HgPbSSe [P3m1]; PBEsol (remark: doubtful); relative permittivity ε_r (electronic contribution, averaged over directions): 13.31; orientationally averaged refractive index in the long-wavelength limit: 3.649